First-principles data

r²SCAN run on BeCd3Se2Te2 (Pmm2), constrained to the BeMg3Se2Te2 lattice finished: theoretical VBM–CBM gap = 1.28 eV
HSE06 run on V2In (I4/mmm), biaxially strained by -2% in the (001) plane finished: theoretical VBM–CBM gap = 0.00 eV
HSE06 run on ReTe2 (P-6m2) finished: theoretical VBM–CBM gap = 0.00 eV
HSE12s run on hcp Ru finished: theoretical VBM–CBM gap = 0.00 eV [experiment: band gap = 0 eV (hexagonal, a metal, no gap)]